Simulation summary

K atom dissolved interstitially in amorphous Y₂Si₂O₇, q = +1, cell-to-cell mean | PBEsol on r²SCAN geometries (remark: not checked against measurements; a learned potential made the glass; a lower path may be missing) | energy barrier to migrate 10 Å from the most stable site 3.30 eV
the reaction PF2O* → PF2* + O* on Rh(100) | harmonic transition-state theory on r²SCAN+rVV10//rev-vdW-DF2 (remark: the same calculation in rev-vdW-DF2 missed its lab check on barriers) | log10(kf/s⁻¹) at 200 °C -1.8 | log10(kf/s⁻¹) at 300 °C 0.8 | log10(kf/s⁻¹) at 400 °C 2.6 | log10 of the reverse rate coefficient in s⁻¹ per surface site at 300 °C, for unit coverages of the reacting species 3.0
bare WC(0001), ending in W, ordered monolayer of the carboxylic acid C19H38O2 (R-COOH → RCOO* + ½ H2, R = octadecyl), surface density 5.47 molecules per nm², 2 in each cell | rev-vdW-DF2 (remark: not checked against measurements) | substrate work function before coating 5.15 eV
Ta2AlC (P63/mmc), Os migration by the vacancy mechanism, on Al's site, paired with a vacancy of Al | PBEsol on r²SCAN geometries (remark: not checked against measurements; a lower resting form in this method isn't counted; activation energies built on it missed their lab check) | migration energy in the (001) plane 1.10 eV | highest transition-state energy among the impurity hops, referenced to the ground-state impurity–vacancy complex 1.10 eV